DFT results

the surface reaction N₂H₄(ads) + I(ads) → NH₂NH(ads) + HI(ads) on N/Ti-terminated TiN(100) was studied in r²SCAN+rVV10//rev-vdW-DF2 (remark: not checked against measurements), where its reaction energy (each species adsorbed separately) equals 1.78 eV.
the Langmuir–Hinshelwood step MoF₆* + BH₂* → MoF₅* + BH₂F* on Mo(110) was studied in optB88-vdW//rev-vdW-DF2 (remark: this method puts whole depositions too far uphill; an adsorbed state has a lower form, perhaps behind a barrier), where its reaction energy (each species adsorbed separately) equals -1.52 eV.
Within rev-vdW-DF2, AlH(CH₃)Br* ⟶ AlH(CH₃)* + Br* at the Al-terminated (110) facet of γ-phase TiAl (remark: this method puts whole depositions too far uphill) is found to have a reaction energy (each species adsorbed separately) of 0.11 eV.
The reaction HfCp(NMe2)3 → Hf(C5H5)(NMe2)2* + NMe2* (HfCp(NMe2)3 = (cyclopentadienyl)tris(dimethylamido)hafnium) at a full inhibitor layer of CF3COOH (bound by CF3COOH → C2O2F3* + ½ H2; 6.3 per nm²), less one molecule per cell, on clean Ru(0001) (1.57 nm² of surface per supercell) was studied in optB88-vdW//r²SCAN+rVV10 (remark: not checked against measurements; the inhibitors move aside, over an unknown barrier), where its reaction energy (from the separated reactants to the adsorbed products) equals 0.89 eV.
the fragmentation of adsorbed SiH₂CH₃ into CH₃ and SiH₂ adspecies on Si-terminated Mo₃Si(110) was studied in RPBE//rev-vdW-DF2 (remark: not checked against measurements), where its reaction energy (each species adsorbed separately) equals 0.28 eV.
Within r²SCAN+rVV10//rev-vdW-DF2, the dissociation of adsorbed H₂O into adsorbed OH and H on O-precovered Rh(111) (7.9 O atoms per nm²) (slab area 1.01 × 10⁻¹⁴ cm² per cell) (remark: not checked against measurements; the layer rearranges into a higher form than its reference, and a lower one may exist; the search may have missed a lower arrangement of the layer; the slab's lower magnetic state isn't used) is found to have a reaction energy (each species adsorbed separately) of 0.88 eV.
CH₂NH* → CH₂* + NH* on the Sc/Si-terminated ScSi(010) surface (lattice parameters c < a < b) was studied in r²SCAN+rVV10//rev-vdW-DF2 (remark: not checked against measurements; the program warned about an electronic state), where its reaction energy (each species adsorbed separately) equals 0.00 eV.
dissociation of adsorbed SiF₂N(CH₃)₂ into SiFN(CH₃)₂* and F* on Si-terminated CoSi₂(111) was studied in r²SCAN+rVV10//rev-vdW-DF2 (remark: not checked against measurements), where its reaction energy (each species adsorbed separately) equals 0.84 eV.
Within r²SCAN+rVV10, the reaction [CH3O3S]* + MoCl5 → Cl* + [CH3O3S]MoCl4 at a full inhibitor layer of methanesulfonic acid (bound by MeSO3H + OH* → CH3SO3* + H2O; 3.6 per nm²), less one molecule per cell, on a-Al₂O₃ with a surface OH coverage of 7.2 per nm² (1.11 nm² of surface per supercell) (remark: not checked against measurements; in the adsorbed product the ligand only bridges to the surface; one patch of a glass that a learned potential made; the slab has a lower form) is found to have a reaction energy (from the separated reactants to the adsorbed products) of -0.46 eV.
The reaction O-H* + AlEt3 → O-AlEt2* + C2H6 (AlEt3 = triethylaluminium) on SiOCH model surface of methylated a-SiO₂ (2.8 Si-CH₃/nm², 1.4 OH/nm²) (1.45 nm² of surface per supercell) was studied in rev-vdW-DF2//r²SCAN+rVV10 (remark: not checked against measurements; one patch of a glass that a learned potential made; the slab may have a lower form), where its reaction energy (from the separated reactants to the adsorbed products) equals -2.44 eV, its reaction energy (from the separated reactants to the separated products) equals -2.04 eV, its reaction energy (from the separated reactants to the separated products, with the surface annealed) equals -2.25 eV and its desorption energy of the gaseous product equals 0.40 eV.
Within rev-vdW-DF2//r²SCAN+rVV10, the reaction O-H* + Ru(tmm)(CO)3 → O-Ru(CO)3(tmm·H)* (Ru(tmm)(CO)3 = tricarbonyl(trimethylenemethane)ruthenium) at a full inhibitor layer of acetic acid (bound by AcOH + OH* → C2H3O2* + H2O; 5.7 per nm²), less one molecule per cell, on native oxide of Co metal (wurtzite CoO(0001) model, 5.7 bridging OH groups per nm²) (1.40 nm² of surface per supercell) (remark: not checked against measurements; other bonds change too; this method nearly closes the oxide's gap) is found to have a reaction energy (from the separated reactants to the adsorbed products) of -0.70 eV.
Within r²SCAN+rVV10, the reaction NH2* + CF3COOH → O2CCF3* + NH3 on amorphous Si₃N₄ with 4.3 NH₂ and 4.3 NH per 100 Å² of surface (1.16 nm² of surface per supercell) (remark: not checked against measurements; its edge-sharing tetrahedra may be unusually reactive; one patch of a glass that a learned potential made; the slab has a lower form) is found to have a reaction energy (from the separated reactants to the adsorbed products) of -1.30 eV, a reaction energy (from the separated reactants to the separated products) of -0.80 eV and a desorption energy of the gaseous product of 0.50 eV.